Simulation summary

Calculations on WSnLi<sub>2</sub>O<sub>6</sub> in P4/m, no. 83 with r²SCAN yield a ΔH<sub>f</sub> of -2.1 eV per atom.

With LDA, we obtain for Zn<sub>2</sub>MgS<sub>3</sub> in Cc, no. 9 a ΔH<sub>f</sub> of -1.1 eV per atom.

As measured, SrCl2 (cubic, Fm-3m) has a formation enthalpy of -828.9 kJ/mol (298 K). Calculations on SrCl2 in Pnnm with SevenNet-l3i5 (machine-learned potential) (remark: doubtful) yield a ΔH<sub>f</sub> of -2.5 eV per atom.

With SevenNet-l3i5 (machine-learned potential), we obtain for Cd<sub>4</sub>CI<sub>4</sub> in I4/mmm, no. 139 a ΔH<sub>f</sub> of 0.1 eV per atom.

Calculations on ordered Hf<sub>0.5</sub>Zr<sub>0.5</sub>O<sub>2</sub> in P4/nbm, no. 125 with SCAN (remark: doubtful: it includes the strain energy of another functional's geometry) yield a ΔH<sub>f</sub> of -3.8 eV per atom.

Calculations on CdZnS2 in R3m with LDA yield a ΔH<sub>f</sub> of -0.8 eV per atom.

With PBE+D3(BJ), we obtain for Sn<sub>3</sub>S<sub>4</sub>Se<sub>2</sub> in C2/m, no. 12 (ordered, space group C2/m, 44% unlike pairs) a ΔH<sub>f</sub> of -0.5 eV per atom.

With PET-OMat-S (machine-learned potential), we obtain for NiAuSn8 in C222 a ΔH<sub>f</sub> of -0.1 eV per atom.

With PET-MAD-S 1.6 (machine-learned potential), we obtain for PtHfSe<sub>4</sub> in P2/m, no. 10 (remark: doubtful: it includes the strain energy of another functional's geometry) a ΔH<sub>f</sub> of -0.9 eV per atom.

With PBEsol, we obtain for NaCrP2S7 in C2 (remark: doubtful: it includes the strain energy of another functional's geometry) a ΔH<sub>f</sub> of -0.5 eV per atom.

With rev-vdW-DF2, we obtain for SnC in P3m1, no. 156 a ΔH<sub>f</sub> of 1.2 eV per atom.

With LDA, we obtain for Cr<sub>2</sub>As in P4/nmm, no. 129 (remark: doubtful: it includes the strain energy of another functional's geometry) a ΔH<sub>f</sub> of 0.0 eV per atom.